Computed values

formula  symmetry  system  method  remark  ⁶⁹Ga quadrupolar coupling constant C<sub>Q</sub> [MHz]  integrated spin magnetization in the atom's Voronoi volume [electrons]
monoclinic Ga<sub>2</sub>O<sub>3</sub>  -  Ca<sub>Ga</sub>–Zn<sub>Ga</sub>, charge -1, spin 1/2, on the Ga site with 4 O at a mean 1.84 Å and the Ga site with 6 O at a mean 2.00 Å, about C1 symmetry, nucleus: Ga with 4 O at 1.83 to 1.87 Å, 3.43 Å from the atom with the most spin  DD-PBE0 on HSE06 geometries  -  -17.2  -0.001
alpha-Al2O3  R-3c  Ga on Al's site next to interstitial Cu, charge 0, spin 1/2, about C3 symmetry, nucleus: Ga with 3 O at 1.91 to 1.92 Å and 1 Cu at 2.10 Å, part of the defect and with the most spin  r2SCAN on HSE06 geometries  this charge is never the stable one  -52.6  0.325
gallium nitride GaN  -  As<sub>N</sub>–Li<sub>Ga</sub>, charge -1, spin 1/2, about C3v symmetry, nucleus: Ga with 4 N at 1.90 to 1.97 Å and 1 Li at 2.64 Å, 4.64 Å from the atom with the most spin, mean of 3 alike  DD-PBE0 on HSE06 geometries  -  -10.7  0.005